[DFT (PBE)] Ruddlesden-Popper PbBa2O4 in No. 139, +1.8% [001]/[110] shear strain (remark: doubtful): shortest distance from Ba to its first shell of neighbours = 2.544 Å, longest distance from Ba to its first shell of neighbours = 2.544 Å